formula & symmetry & theory & remark & E$_{mix}$ (ref. LaRh$_3$B$_2$ and LuRh$_3$B$_2$, both P6/mmm) [meV per atom] \\
\hline
hexagonal Rh$_6$LuLaB$_4$ & P6/mmm, hexagonal & optB88-vdW & doubtful: it includes the strain energy of another functional's geometry & 7.413 \\